First-principles data

BaCa₂Sn₂Zn₂ [No. 166] by DFT-r2SCAN => ε_1 at 633 nm 14, imaginary part of the dielectric constant at a wavelength of 633 nm 25